[transition-state theory on RPBE//r²SCAN+rVV10] α-cristobalite SiO2(101) with 4.9 Q3 silanols (single Si-OH) per nm², reaction O-Mn(C5H5)* + NH3 → O-Mn(NH2)* + CpH (co-reactant's ligand exchange; following O-H* + MnCp2 → O-Mn(C5H5)* + CpH; the grafted Mn is bonded to one O and one OH of the surface), A = 1.63 nm² per surface cell (remark: r2SCAN+rVV10 missed its lab check on barriers; the reference surface isn't in its lowest form): log10(k/s⁻¹) from the adsorbed state at 400 °C = 5.1
[transition-state theory on rev-vdW-DF2//r²SCAN+rVV10] β-Si3N4(0001) surface with 6.0 NH2/nm² and 6.0 NH/nm², reaction N-H* + HfBr4 → N-HfBr3* + HBr (first ligand exchange), A = 1.50 nm² per surface cell (remark: r2SCAN+rVV10 missed its lab check on barriers; a lower path may exist; the products lie above the transition state): log10(k/s⁻¹) from the adsorbed state at 100 °C = 3.5, log10(k/s⁻¹) from the adsorbed state at 200 °C = 5.3